First-principles data

| crystal | symmetry | case | theory | remark | result |
|---|---|---|---|---|---|
| Zr2Al | I4/mcm | - | LAK | not checked against measurements | resistivity–mean free path product for transport along a, constant-λ approximation 16.4 ×10⁻¹⁶ Ω m²; resistivity–mean free path product for transport along c, constant-λ approximation 10.1 ×10⁻¹⁶ Ω m²; (ρ₀λ)_avg, average over transport directions, constant mean free path 13.6 ×10⁻¹⁶ Ω m² |
| Cu3SbSe4 | I-42m | r2SCAN structure | r2SCAN | - | average Fermi velocity 3.56 ×10⁵ m/s |